{"formula": "Hg2Au", "sg": "#194", "case": "(10-12) slab", "xc": "r2SCAN+rVV10", "remark": "perhaps lowered by a distortion", "surface energy [J/m2]": 0.5}
{"formula": "Ta3HfCu3O12", "sg": "#148", "case": "(5-3-22) slab", "xc": "r2SCAN", "surface energy [J/m2]": 1.3}
{"formula": "La2IrTa3O12", "sg": "P-31m", "case": "(10-11) surface", "xc": "r2SCAN", "remark": "may be polar", "surface energy [J/m2]": 1.2}
{"formula": "Zn3B2O6", "sg": "#58", "case": "(1 2 1) slab", "xc": "r2SCAN", "surface energy [J/m2]": 0.8}
{"formula": "Mg2Ni3Ga", "sg": "R-3m", "case": "(11-23) surface, no spin", "xc": "r2SCAN", "surface energy [J/m2]": 1.7}
{"formula": "Mg2TeO5", "sg": "#63", "case": "(1 0 0) slab", "xc": "r2SCAN", "surface energy [J/m2]": 0.9}
{"formula": "TaAlSrBaO6", "sg": "#129", "case": "(0 0 1) slab", "xc": "r2SCAN", "surface energy [J/m2]": 1.2}
{"formula": "TiO2", "sg": "#8", "case": "(2 0 -1) slab", "expt.": "TiO2 (rutile, P42/mnm): mean surface energy = 2.2 J/m² (surface enthalpy)", "xc": "r2SCAN", "surface energy [J/m2]": 0.4}
{"formula": "Ni4Cu3NdO12", "sg": "#204", "case": "(3 2 1) slab", "xc": "r2SCAN", "surface energy [J/m2]": 1.5}
{"formula": "FeB-type MnB", "sg": "#62", "case": "(2 1 1) slab", "xc": "r2SCAN", "surface energy [J/m2]": 2.7}
{"formula": "ThZn4Lu2O4S5", "sg": "#119", "case": "(0 0 1) slab", "xc": "r2SCAN", "surface energy [J/m2]": 0.7}
{"formula": "AlGaZrGe", "sg": "#119", "case": "(1 1 1) slab", "xc": "r2SCAN", "remark": "perhaps lowered by a distortion", "surface energy [J/m2]": 1.1}